Computed values

Compound & Space group & Case & Method & Remark & Result \\
\hline
monoclinic Ga$_{2}$O$_{3}$ & - & Ga-site Mn (MnGa), 4i site, CN = 6 (O), mean d = 2.00 Å & DD-RSH-CAM & this charge state isn't settled & d$_{min}$(Mn–O), q = 0 1.89 Å; manganese displacement from the lattice site in the 0 charge state 0.02 Å; d$_{min}$(Mn–O), q = -1 2.07 Å; manganese displacement from the lattice site in the -1 charge state 0.04 Å \\
monoclinic HfO$_{2}$ & - & Hf-site Mn (MnHf) & HSE & this charge state isn't settled & d$_{min}$(Mn–O), q = -1 1.86 Å; manganese displacement from the lattice site in the -1 charge state 0.26 Å; d$_{min}$(Mn–O), q = -2 2.07 Å; manganese displacement from the lattice site in the -2 charge state 0.08 Å \\
GaInO$_{4}$Zn & R3m, no. 160 & In-site Mn (MnIn) & DD-RSH-CAM & this charge state isn't settled & d$_{min}$(Mn–O), q = +2 1.89 Å; manganese displacement from the lattice site in the +2 charge state 0.11 Å; d$_{min}$(Mn–O), q = +1 1.95 Å; manganese displacement from the lattice site in the +1 charge state 0.01 Å; d$_{min}$(Mn–O), q = 0 1.99 Å; manganese displacement from the lattice site in the 0 charge state 0.01 Å \\